| compound | symmetry | theory | remark | mixing energy relative to HfRhAs and HfIrAs in the F-43m structure [meV per atom] |
|---|---|---|---|---|
| cubic Hf4Ir3RhAs4 | #215 | HSE06 | doubtful: it includes the strain energy of another functional's geometry | -1.082 |